| Crystal | Symmetry | Case | Theory | Remark | Result |
|---|---|---|---|---|---|
| ordered Bi2Te0.5S2.5 | C2/m, No. 12 | electrons | r2SCAN with spin–orbit coupling | The undoped crystal's own electrons and holes change the coefficient by 10 μV/K or more up to 10¹⁸ per cm³ at 300 K, up to 10¹⁹ at 600 K and up to 10²⁰ at 900 K, and the second set's often at heavier doping and lower temperature too. Those values hang on the gap, and on giving electrons and holes the same relaxation time. r2SCAN usually makes a gap too narrow. HSE06 gives these bands a gap of 0.33 eV | Seebeck coefficient (1e+18 cm⁻³ doping, 600 K) -153 μV K⁻¹; Seebeck coefficient (1e+19 cm⁻³ doping, 600 K) -207 μV K⁻¹; Seebeck coefficient (1e+20 cm⁻³ doping, 600 K) -119 μV K⁻¹; Seebeck coefficient (1e+21 cm⁻³ doping, 600 K) -48 μV K⁻¹ |
| ordered Mg0.5Zn0.5Se | Pmc21, No. 26 | holes | r2SCAN with spin–orbit coupling | - | Seebeck coefficient (1e+18 cm⁻³ doping, 600 K) 649 μV K⁻¹; Seebeck coefficient (1e+19 cm⁻³ doping, 600 K) 451 μV K⁻¹; Seebeck coefficient (1e+20 cm⁻³ doping, 600 K) 258 μV K⁻¹; Seebeck coefficient (1e+21 cm⁻³ doping, 600 K) 100 μV K⁻¹ |
| SrAl2Ge2O8 | P-3 | holes | HSE06 with spin–orbit coupling | The holes are so heavy that they may hop rather than move in bands, which the calculation assumes | Seebeck coefficient (1e+18 cm⁻³ doping, 600 K) 812 μV K⁻¹; Seebeck coefficient (1e+19 cm⁻³ doping, 600 K) 614 μV K⁻¹; Seebeck coefficient (1e+20 cm⁻³ doping, 600 K) 415 μV K⁻¹; Seebeck coefficient (1e+21 cm⁻³ doping, 600 K) 216 μV K⁻¹ |
| Ba4BiInO8 | Cmmm, No. 65 | electrons | r2SCAN with spin–orbit coupling | - | Seebeck coefficient (1e+18 cm⁻³ doping, 600 K) -517 μV K⁻¹; Seebeck coefficient (1e+19 cm⁻³ doping, 600 K) -322 μV K⁻¹; Seebeck coefficient (1e+20 cm⁻³ doping, 600 K) -145 μV K⁻¹; Seebeck coefficient (1e+21 cm⁻³ doping, 600 K) -54 μV K⁻¹ |
| Ba2SrSnO | Imma, No. 74 | holes | HSE06 with spin–orbit coupling | - | Seebeck coefficient (1e+18 cm⁻³ doping, 600 K) 15 μV K⁻¹; Seebeck coefficient (1e+19 cm⁻³ doping, 600 K) 59 μV K⁻¹; Seebeck coefficient (1e+20 cm⁻³ doping, 600 K) 83 μV K⁻¹ |
| AgAlGeS4 | I-4, No. 82 | holes | HSE06 with spin–orbit coupling | - | Seebeck coefficient (1e+18 cm⁻³ doping, 600 K) 761 μV K⁻¹; Seebeck coefficient (1e+19 cm⁻³ doping, 600 K) 563 μV K⁻¹; Seebeck coefficient (1e+20 cm⁻³ doping, 600 K) 366 μV K⁻¹; Seebeck coefficient (1e+21 cm⁻³ doping, 600 K) 178 μV K⁻¹ |
| Ge3Te2Se | Pmmn | electrons | HSE06 with spin–orbit coupling | - | Seebeck coefficient (1e+18 cm⁻³ doping, 600 K) -394 μV K⁻¹; Seebeck coefficient (1e+19 cm⁻³ doping, 600 K) -438 μV K⁻¹; Seebeck coefficient (1e+20 cm⁻³ doping, 600 K) -266 μV K⁻¹; Seebeck coefficient (1e+21 cm⁻³ doping, 600 K) -131 μV K⁻¹ |
| SrIn | Fdd2, No. 43 | holes | HSE06 with spin–orbit coupling | - | Seebeck coefficient (1e+18 cm⁻³ doping, 600 K) -65 μV K⁻¹; Seebeck coefficient (1e+19 cm⁻³ doping, 600 K) -63 μV K⁻¹; Seebeck coefficient (1e+20 cm⁻³ doping, 600 K) -46 μV K⁻¹; Seebeck coefficient (1e+21 cm⁻³ doping, 600 K) 67 μV K⁻¹ |
| AuAsS | Pca21, No. 29 | electrons | r2SCAN with spin–orbit coupling | The undoped crystal's own electrons and holes change the coefficient by 10 μV/K or more up to 10¹⁸ per cm³ at 600 K and up to 10¹⁹ at 900 K, and the second set's often at heavier doping and lower temperature too. Those values hang on the gap, and on giving electrons and holes the same relaxation time. r2SCAN usually makes a gap too narrow. HSE06 gives these bands a gap of 0.84 eV | Seebeck coefficient (1e+18 cm⁻³ doping, 600 K) -371 μV K⁻¹; Seebeck coefficient (1e+19 cm⁻³ doping, 600 K) -347 μV K⁻¹; Seebeck coefficient (1e+20 cm⁻³ doping, 600 K) -175 μV K⁻¹; Seebeck coefficient (1e+21 cm⁻³ doping, 600 K) -76 μV K⁻¹ |
| InSe3 | P1, No. 1 | electrons | HSE06 with spin–orbit coupling | - | Seebeck coefficient (1e+18 cm⁻³ doping, 600 K) -501 μV K⁻¹; Seebeck coefficient (1e+19 cm⁻³ doping, 600 K) -309 μV K⁻¹; Seebeck coefficient (1e+20 cm⁻³ doping, 600 K) -146 μV K⁻¹; Seebeck coefficient (1e+21 cm⁻³ doping, 600 K) -38 μV K⁻¹ |
| LaY7O12 | I212121 | holes | HSE06 with spin–orbit coupling | - | Seebeck coefficient (1e+18 cm⁻³ doping, 600 K) 725 μV K⁻¹; Seebeck coefficient (1e+19 cm⁻³ doping, 600 K) 526 μV K⁻¹; Seebeck coefficient (1e+20 cm⁻³ doping, 600 K) 328 μV K⁻¹; Seebeck coefficient (1e+21 cm⁻³ doping, 600 K) 130 μV K⁻¹ |
| rocksalt SnS | Fm-3m, No. 225 | electrons | r2SCAN with spin–orbit coupling | The undoped crystal's own electrons and holes change the coefficient by 10 μV/K or more up to 10¹⁹ per cm³ at 300 K, up to 10²⁰ at 600 K and up to 10²⁰ at 900 K, and the second set's often at heavier doping and lower temperature too. Those values hang on the gap, and on giving electrons and holes the same relaxation time. r2SCAN usually makes a gap too narrow. HSE06 gives these bands a gap of 0.15 eV | Seebeck coefficient (1e+18 cm⁻³ doping, 600 K) -39 μV K⁻¹; Seebeck coefficient (1e+19 cm⁻³ doping, 600 K) -96 μV K⁻¹; Seebeck coefficient (1e+20 cm⁻³ doping, 600 K) -150 μV K⁻¹; Seebeck coefficient (1e+21 cm⁻³ doping, 600 K) -53 μV K⁻¹ |
| Dion–Jacobson CsBa2Nb3O10 | - | holes | HSE06 with spin–orbit coupling | - | Seebeck coefficient (1e+18 cm⁻³ doping, 600 K) 691 μV K⁻¹; Seebeck coefficient (1e+19 cm⁻³ doping, 600 K) 493 μV K⁻¹; Seebeck coefficient (1e+20 cm⁻³ doping, 600 K) 297 μV K⁻¹; Seebeck coefficient (1e+21 cm⁻³ doping, 600 K) 133 μV K⁻¹ |
| SrH4P2O6 | P-1, No. 2 | electrons | HSE06 with spin–orbit coupling | - | Seebeck coefficient (1e+18 cm⁻³ doping, 600 K) -767 μV K⁻¹; Seebeck coefficient (1e+19 cm⁻³ doping, 600 K) -569 μV K⁻¹; Seebeck coefficient (1e+20 cm⁻³ doping, 600 K) -371 μV K⁻¹; Seebeck coefficient (1e+21 cm⁻³ doping, 600 K) -179 μV K⁻¹ |
| pyrochlore Sn2Ta2O7 | - | holes | r2SCAN with spin–orbit coupling | The undoped crystal's own electrons and holes change the coefficient by 10 μV/K or more up to 10¹⁸ per cm³ at 900 K, and the second set's often at heavier doping and lower temperature too. Those values hang on the gap, and on giving electrons and holes the same relaxation time. r2SCAN usually makes a gap too narrow. HSE06 gives these bands a gap of 2.27 eV; The holes are so heavy that they may hop rather than move in bands, which the calculation assumes | Seebeck coefficient (1e+18 cm⁻³ doping, 600 K) 819 μV K⁻¹; Seebeck coefficient (1e+19 cm⁻³ doping, 600 K) 621 μV K⁻¹; Seebeck coefficient (1e+20 cm⁻³ doping, 600 K) 422 μV K⁻¹; Seebeck coefficient (1e+21 cm⁻³ doping, 600 K) 221 μV K⁻¹ |
| ZrGeF6 | P2/c | holes | r2SCAN with spin–orbit coupling | - | Seebeck coefficient (1e+18 cm⁻³ doping, 600 K) 753 μV K⁻¹; Seebeck coefficient (1e+19 cm⁻³ doping, 600 K) 555 μV K⁻¹; Seebeck coefficient (1e+20 cm⁻³ doping, 600 K) 358 μV K⁻¹; Seebeck coefficient (1e+21 cm⁻³ doping, 600 K) 172 μV K⁻¹ |
| Bi2O2S | Pnnm, No. 58 | electrons | r2SCAN with spin–orbit coupling | The undoped crystal's own electrons and holes change the coefficient by 10 μV/K or more up to 10¹⁸ per cm³ at 900 K, and the second set's often at heavier doping and lower temperature too. Those values hang on the gap, and on giving electrons and holes the same relaxation time. r2SCAN usually makes a gap too narrow. HSE06 gives these bands a gap of 1.25 eV | Seebeck coefficient (1e+18 cm⁻³ doping, 600 K) -408 μV K⁻¹; Seebeck coefficient (1e+19 cm⁻³ doping, 600 K) -219 μV K⁻¹; Seebeck coefficient (1e+20 cm⁻³ doping, 600 K) -82 μV K⁻¹ |
| antiperovskite Mg3AsN | - | holes | HSE06 with spin–orbit coupling | - | Seebeck coefficient (1e+18 cm⁻³ doping, 600 K) 561 μV K⁻¹; Seebeck coefficient (1e+19 cm⁻³ doping, 600 K) 365 μV K⁻¹; Seebeck coefficient (1e+20 cm⁻³ doping, 600 K) 186 μV K⁻¹; Seebeck coefficient (1e+21 cm⁻³ doping, 600 K) 85 μV K⁻¹ |
| double perovskite La2ZnPtO6 | - | electrons | HSE06 with spin–orbit coupling | - | Seebeck coefficient (1e+18 cm⁻³ doping, 600 K) -686 μV K⁻¹; Seebeck coefficient (1e+19 cm⁻³ doping, 600 K) -487 μV K⁻¹; Seebeck coefficient (1e+20 cm⁻³ doping, 600 K) -292 μV K⁻¹; Seebeck coefficient (1e+21 cm⁻³ doping, 600 K) -118 μV K⁻¹ |
| C4H14F5N2Sc | Ibam, No. 72 | holes | r2SCAN with spin–orbit coupling | The holes are so heavy that they may hop rather than move in bands, which the calculation assumes | Seebeck coefficient (1e+18 cm⁻³ doping, 600 K) 807 μV K⁻¹; Seebeck coefficient (1e+19 cm⁻³ doping, 600 K) 609 μV K⁻¹; Seebeck coefficient (1e+20 cm⁻³ doping, 600 K) 410 μV K⁻¹; Seebeck coefficient (1e+21 cm⁻³ doping, 600 K) 211 μV K⁻¹ |
| yavapaiite-type BaHf(PO4)2 | - | holes | HSE06 with spin–orbit coupling | - | Seebeck coefficient (1e+18 cm⁻³ doping, 600 K) 790 μV K⁻¹; Seebeck coefficient (1e+19 cm⁻³ doping, 600 K) 592 μV K⁻¹; Seebeck coefficient (1e+20 cm⁻³ doping, 600 K) 394 μV K⁻¹; Seebeck coefficient (1e+21 cm⁻³ doping, 600 K) 198 μV K⁻¹ |
| Mg3CdS4 | P-43m | electrons | HSE06 with spin–orbit coupling | - | Seebeck coefficient (1e+18 cm⁻³ doping, 600 K) -406 μV K⁻¹; Seebeck coefficient (1e+19 cm⁻³ doping, 600 K) -216 μV K⁻¹; Seebeck coefficient (1e+20 cm⁻³ doping, 600 K) -72 μV K⁻¹ |
| RhPS4 | P-1, No. 2 | electrons | r2SCAN with spin–orbit coupling | The undoped crystal's own electrons and holes change the coefficient by 10 μV/K or more up to 10¹⁸ per cm³ at 900 K, and the second set's often at heavier doping and lower temperature too. Those values hang on the gap, and on giving electrons and holes the same relaxation time. r2SCAN usually makes a gap too narrow. HSE06 gives these bands a gap of 2.11 eV | Seebeck coefficient (1e+18 cm⁻³ doping, 600 K) -712 μV K⁻¹; Seebeck coefficient (1e+19 cm⁻³ doping, 600 K) -514 μV K⁻¹; Seebeck coefficient (1e+20 cm⁻³ doping, 600 K) -318 μV K⁻¹; Seebeck coefficient (1e+21 cm⁻³ doping, 600 K) -138 μV K⁻¹ |